Calculated properties

| Compound | System | Theory | Remark | Result |
|---|---|---|---|---|
| amorphous Ga2O3 | O atom (bonded to 3 Ga; 3.53 Å from the defect) at an O vacancy (charge 0; the missing O was bonded to 2 Ga; nearest metals Ga at 1.3 Å, Ga at 1.6 Å, Ga at 3.0 Å, Ga at 3.5 Å and Ga at 3.7 Å) | HSE06 on r2SCAN geometries | such values missed their lab check; a learned potential made the glass; includes a lasting rearrangement of the glass | oxygen-17 quadrupolar coupling C_Q 5.60 MHz |
| reduced-density amorphous InGaZnO4 (ρ = 5.53 g cm⁻³) | O atom (bonded to 2 In, 1 Ga and 1 Zn; to 1 In, 1 Ga and 1 Zn without the defect; 3.11 Å from the defect) at an O vacancy holding one H (charge +1; as H on metal; the missing O was bonded to 2 In and 1 Ga; nearest metals In at 2.0 Å, In at 2.2 Å, Ga at 2.9 Å, Ga at 3.1 Å and Zn at 3.2 Å) | r2SCAN | such values missed their lab check; a learned potential made the glass | oxygen-17 quadrupolar coupling C_Q 4.86 MHz; EFG asymmetry parameter η 0.24 |
| a-InGaZnO (In:Ga:Zn = 4:1:1) | O atom (bonded to 1 In, 1 Ga and 1 Zn at 1.84 to 2.12 Å), quenched structure 2, no defects | r2SCAN | such values missed their lab check; a learned potential made the glass | oxygen-17 quadrupolar coupling C_Q 5.53 MHz; EFG asymmetry parameter η 0.14 |
| amorphous In-Ga-Zn oxide (In:Ga:Zn = 3:1:2) | O atom (bonded to 3 Zn at 1.86 to 1.96 Å), defect-free, quenched sample 7 | HSE06 on r2SCAN geometries | such values missed their lab check; a learned potential made the glass | oxygen-17 quadrupolar coupling C_Q 4.82 MHz |
| a-InGaZnO (In:Ga:Zn = 2:1:1) | O atom (bonded to 2 In and 1 Ga; 3.48 Å from the defect) at interstitial H (charge +1; as a hydroxyl; nearest metals Zn at 2.6 Å, In at 2.6 Å, In at 2.6 Å, Zn at 3.0 Å and Ga at 3.0 Å) | r2SCAN | such values missed their lab check; a learned potential made the glass | oxygen-17 quadrupolar coupling C_Q 5.05 MHz; EFG asymmetry parameter η 0.57 |
| a-InGaZnO (In:Ga:Zn = 1:2:1) | O atom (bonded to 1 In and 3 Ga; 3.33 Å from the defect) at interstitial H (charge -1; as a hydroxyl; nearest metals Ga at 2.5 Å, Ga at 2.6 Å, Ga at 2.6 Å, Ga at 2.6 Å and In at 2.6 Å) | LAK on r2SCAN geometries | such values missed their lab check; a learned potential made the glass; metals trap two of the electrons, and in HSE06 such forms are almost never as stable as charge +1 | oxygen-17 quadrupolar coupling C_Q 3.65 MHz |
| a-InGaZnO (In:Ga:Zn = 1:3:2) | O atom (bonded to 1 In and 2 Ga at 1.93 to 2.10 Å), quenched structure 1, no defects | HSE06 on r2SCAN geometries | such values missed their lab check; a learned potential made the glass | oxygen-17 quadrupolar coupling C_Q 4.58 MHz |
| amorphous In-Ga-Zn oxide (In:Ga:Zn = 4:2:3) | O atom (bonded to 1 In and 2 Ga; 2.47 Å from the defect) at interstitial H (charge -1; as H on metal; nearest metals In at 1.9 Å, Ga at 2.0 Å, Ga at 2.1 Å, Ga at 2.8 Å and Zn at 3.4 Å) | HSE06 on r2SCAN geometries | such values missed their lab check; a learned potential made the glass; usually not the lowest form at this charge | oxygen-17 quadrupolar coupling C_Q 5.73 MHz |